- PdHfGe (space group F4̄3m): DFT (r2SCAN) computed direct gap E_g,dir 1.801 eV
- ZnIn2SnN4 (space group I-4): MACE-MPA-0+D3(BJ) (machine-learned potential) ΔH_f -0.05 eV per atom
- Zn₂Cd₂BeTe₅ (space group R3m): hybrid DFT (HSE06) computed direct gap E_g,dir 1.825 eV, directional harmonic mean hole mass ⟨1/m_h*⟩⁻¹ 0.307 m₀
- FeRhF6 (space group R-3): r²SCAN-L maximum site-projected spin moment 4.050 μB
- HgBa₂P₂ (space group I4/mmm): PET-OMat-S (machine-learned potential) G_H 10.05 GPa, modulus of elasticity (Hill average) 26.91 GPa, elastic stiffness constant C11 55.20 GPa, elastic stiffness constant C12 22.81 GPa, elastic stiffness constant C13 6.30 GPa, elastic stiffness constant C33 68.44 GPa
- Ag₅Sr (space group F4̄3m), at p = 2 GPa: PET-OMat-S (machine-learned potential) lowest optical phonon frequency at Γ (imaginary shown as negative) 52.30 cm-1
- Cs₃ClBr₂ (space group P3̄m1): DFT (LDA) (remark: without LO-TO splitting) maximum zone-center phonon frequency (no LO-TO splitting) 138 cm-1
- TlCaSbBr₃Cl₃ (space group P1): PET-OMAD-S (machine-learned potential) volume per atom 33.5 Å^3/atom
- Al₂PAsO₈ (space group Cmmm), sheared by +2.4% between the [001] and [100] axes: DFT (PBEsol) E_strained − E_unstrained 3.504 meV/atom, tangential stress 5.470 GPa
- V₂HfN (space group P4/nmm): DFT (r2SCAN) density of states N(E) averaged over approximately E_F ± 0.2 eV 0.826 states/eV per atom
- AlGaHgS₃Se (space group P1), ε_biax = -2% in the (010) plane: DFT (PBEsol) (remark: without LO-TO splitting) maximum zone-center phonon frequency (no LO-TO splitting) 445 cm-1
- h-BN (space group P63/mmc), -1.2% biaxial strain in the (0001) plane: r²SCAN+rVV10 unit-cell parameter a 2.472 angstrom, cell parameter along the c axis 6.462 angstrom, calculated density 2.409 g/cc, nearest-neighbor distance averaged over all atoms 1.427 angstrom, minimum first-shell coordination distance d_min of N 1.427 angstrom, longest N bond length in the first coordination shell 1.427 angstrom; vs experiment: unstrained BN (h-BN, P63/mmc): density 2.27 g/cm³; unstrained BN (hexagonal (h-BN), P63/mmc): a = 2.504, c = 6.666 Å
- SnNiFe₂ (space group F4̄3m): DFT (PBEsol) (remark: without LO-TO splitting) maximum zone-center phonon frequency (no LO-TO splitting) 247 cm-1
- SnGeTiO₆ (space group P312): optB88-vdW volume per atom 10.8 Å^3/atom
- RuW₃N₄ (space group P3m1): hybrid DFT (HSE06) density of states N(E) averaged over approximately E_F ± 0.2 eV 0.485 states/eV per atom
- SnSiSe₃ (space group R3̄): DFT (PBEsol) ΔH_f -0.28 eV per atom
- InZr₄B₂Se (space group P6̄m2): SevenNet-0 (machine-learned potential) lowest optical phonon frequency at Γ (imaginary shown as negative) 55.32 cm-1
- ordered Cd₀.₄Hg₀.₆Te (space group R3m): Stillinger-Weber (force field) compression modulus 42 GPa
- ordered Mg₀.₄Cd₀.₆Se₀.₆Te₀.₄ (space group R3m), -3.6% uniaxial deformation along [0001]: mTASK computed VBM–CBM gap 1.90 eV
- ordered In₀.₅Ga₀.₅Sb₀.₇₅As₀.₂₅ (space group P4mm): PET-OMAD-S (machine-learned potential) Debye temperature (elastic) 174.6 K
- NiRu₂Hf₃ (space group P4/mmm): SevenNet-l3i5 (machine-learned potential) volume per atom 16.9 Å^3/atom
- ordered NbSe₀.₅S₀.₅ (space group Pmm2): WC density of states N(E) averaged over approximately E_F ± 0.4 eV 0.625 states/eV per atom
- Zn₂SnHgTe₄ (space group I4̄): DFT (LDA) volume per atom 31.8 Å^3/atom
- ZnInTlSiTe₄ (space group I222): DFT (PBEsol) (remark: doubtful: differences from other cells or methods may come from unequal k-meshes, smearings or other settings) max. Γ phonon freq. (computed cell) 331.0 cm-1
- Cu₃Ti₂ (space group C2/m), using the Ti₂Pd₃ cell parameters: EAM (force field) (remark: without LO-TO splitting) maximum zone-center phonon frequency (no LO-TO splitting) 232 cm-1
- PtPdMg₂Sr₂Si₄ (space group C222), ε_biax = +0.75% in the (100) plane: DFT (LDA) volume per atom 18.9 Å^3/atom
- SnGeSTe (space group Pm), +1% biaxial strain in the (100) plane: DFT (PBEsol) volume per atom 27.4 Å^3/atom
- ordered W₀.₅Mo₀.₅O₃ (space group R3m), at p = 2 GPa: revPBE0 volume per atom 14.0 Å^3/atom
- ordered WSe₀.₇₅S₀.₇₅Te₀.₅ (space group P1): r²SCAN+D3(BJ) volume per atom 20.8 Å^3/atom
- SnGe3Si6 (space group R3m), -1.2% biaxial strain in the (0001) plane: MACE-MPA-0 (machine-learned potential) lowest optical phonon frequency at Γ (imaginary shown as negative) 48.22 cm-1
- Cs2SrF4 (space group I4/mmm), at 1 GPa: DFT (PBEsol) volume per atom 22.8 Å^3/atom
- Mn2FeCo3Si6 (space group C2/m): DFT (PBEsol) compression modulus 246 GPa